Simulation summary

Within BEEF-vdW, Hf2SrBaO6 (No. 160) (remark: doubtful) is found to have a direction-averaged hole mass mh (harmonic mean) of 1.318 m₀. ZnCdMgSe3 (No. 186) was studied in HSE06, where its calculated minimum direct band gap equals 2.104 eV and its direction-averaged hole mass mh (harmonic mean) equals 0.525 m₀. Mg2Fe3Ga (R-3m) was studied in r²SCAN, where its D_calc equals 5.308 g/cm^3, its average nearest-neighbor distance equals 2.650 angstrom, its a equals 5.006 angstrom, its cell length c equals 12.36 angstrom and its average Fe-site bond length (6 nearest neighbors) equals 2.508 angstrom. VTiHf2O8 (No. 25) (-0.8% uniaxial strain along [010]) was studied in PBEsol, where its density of electronic states g(E) within roughly 0.4 eV on either side of the Fermi level equals 0.247 states/eV per atom, its spin polarization around the Fermi energy equals 84.40 %, its largest atomic spin magnetic moment equals 0.928 Bohr magnetons, its strain energy equals 0.649 meV per atom and its uniaxial tensile stress (negative in compression) equals -1.945 GPa. Within rigid-ion Morse (force field), Sr2SiO4 (I4/mmm) is found to have a volume per atom of 12.5 Å³/atom. In2Ni8Sb (No. 12) was studied in SevenNet-0 (machine-learned potential), where its Hill-averaged shear modulus GH equals 18.99 GPa, its polycrystalline Young's modulus (Hill) equals 54.56 GPa, its Poisson's ratio (Voigt–Reuss–Hill average) equals 0.436, its longitudinal wave speed cL in a polycrystal equals 4.305 km s⁻¹, its transverse sound velocity vt of the polycrystalline aggregate equals 1.445 km s⁻¹ and its Debye temperature ΘD from the average sound velocity equals 204.9 K. MoPbSe4 (No. 2) was studied in PBEsol+DMFT, where its largest screened d-shell local moment in the paramagnetic phase equals 0.129 Bohr magnetons, its maximum equal-time d-shell moment equals 1.754 Bohr magnetons and its effective mass enhancement equals 1.151. Within HSE06, CdPt5Si (No. 123) is found to have a c33 of 287.0 GPa, a c44 of 66.71 GPa, a Poisson's ratio (Voigt–Reuss–Hill average) of 0.357, a longitudinal wave speed cL in a polycrystal of 4.223 km s⁻¹, a transverse sound velocity vt of the polycrystalline aggregate of 1.990 km s⁻¹ and a Debye temperature ΘD from the average sound velocity of 265.8 K. Within LAK, ScAl4N5 (Immm) (-2.4% biaxial strain in the (001) plane) is found to have a direction-averaged hole mass mh (harmonic mean) of 0.525 m₀, a strain energy of 21.49 meV per atom and a mean in-plane stress σ∥ (positive = tensile) of -16.66 GPa. ZnCd5STe5 (No. 25) was studied in PBEsol, where its strong optical absorption onset E_onset at 10 μm⁻¹ equals 2.172 eV, its reflectivity at 589 nm equals 29.89 %, its n at 589 nm equals 3.357, its absorption index k at 589 nm equals 0.410, its n at 193 nm equals 1.308 and its absorption index k at 193 nm equals 2.264. V2Mn3CoSn2 (R3m) was studied in PBEsol, where its volume per atom equals 13.0 Å³/atom. GaSeCl (No. 59) was studied in r²SCAN50, where its calculated minimum direct band gap equals 4.028 eV and its median optical excitation energy equals 9.085 eV. Within r²SCAN+D3(BJ), Sn3TiS8 (No. 156) is found to have an enthalpy of formation of -0.81 eV atom⁻¹. TiZrO4 (No. 113) (+2% uniaxial strain along [001]) was studied in TASK, where its electron effective mass m* equals 4.89 m₀. Rh2MnMg (No. 166) was studied in r²SCAN, where its enthalpy of formation equals -0.48 eV atom⁻¹. RuCaAs (No. 129) was studied in r²SCAN+D3(BJ), where its bulk modulus B0 equals 87 GPa.